First-principles data

monoclinic MnBiS2Br in C2/m, (100) surface, 18.7 Å film by r2SCAN+rVV10 (remark: not the ground state) -> magnetic moment 1.00 μB/atom
gamma-MoC, Pd dopant on a Mo site, 1 in 18 by rev-vdW-DF2 -> density of states within about 0.4 eV of the Fermi level 0.293 states/eV per atom
B2AsP in P-4m2 by RPA@r2SCAN -> energy of mixing from BP and BAs in the F-43m structure 19.44 meV/atom
Sc2Cu2Sn in P4/mbm by r²SCAN -> volume 17.8 Å³/atom
monoclinic Zr2TiPt2Ni in P21/m by GGA-PBEsol -> density of states within about 0.4 eV of the Fermi level 0.780 states/eV per atom
orthorhombic V5Mn6Si in Cmmm, (010) surface, 18.0 Å film by r²SCAN (remark: doubtful) -> density of states within about 0.2 eV of the Fermi level 0.472 states/eV per atom, spin polarisation near the Fermi level 17.49 %, largest spin moment on one atom 3.477 μB
LiBaSr3Bi3O12 in R-3m by optB88-vdW (remark: doubtful: it includes the strain energy of another functional's geometry) -> formation energy -1.93 eV/atom
hexagonal YSi2 in P6/mmm, Sc dopant on an Y site, 1 in 8 by r²SCAN -> substitution energy 0.68 eV